PBEsol ΔSCF on r2SCAN+rVV10 geometries run on bare amorphous InGaZnO₄ substrate, surface Zn atom (bonded to H and 3 O; 1.7 Å below the adsorbate-free surface's top heavy atom) beside intact adsorbed SiHMe3, coverage 0.86 per nm² (remark: its lab check passed, but had no case like this; one small patch, and a learned potential made the glass; at best metastable, as a reacted form is lower) finished: core-level Zn 2p3/2 binding-energy shift (relative to the substrate's own line) = 0.51 eV
HSE06 ΔSCF on r2SCAN+rVV10 geometries run on hydroxylated wurtzite ZnO(0001), with 5.6 bridging OH per nm², surface Zn atom (bonded to 4 O; 1.3 Å below the adsorbate-free surface's top heavy atom; one of 2 alike) beside intact adsorbed MeOH, coverage 0.92 per nm² (remark: the slab has an unscreened polarization field; the slab's own field lowers the top's lines by roughly 0.2 eV against the substrate's; a bond of the surface opens) finished: core-level Zn 2p3/2 binding-energy shift (relative to the substrate's own line) = 0.36 eV